Computed values

BeCsAs (P-6m2) / HSE06 (remark: doubtful: it includes the strain energy of another functional's geometry) / structural energy difference relative to the C2/m form: 110.5 meV atom⁻¹
NbAlO4 (I4_1md) / LDA (remark: doubtful: it includes the strain energy of another functional's geometry) / structural energy difference relative to the C2/m form: 44.50 meV atom⁻¹
BiAgO2 (P2_1/m) / PBEsol / structural energy difference relative to the C2/m form: -38.99 meV atom⁻¹
SiSSe (Cmmm) / r2SCAN+D3(BJ) / structural energy difference relative to the C2/m form: 1.42 meV atom⁻¹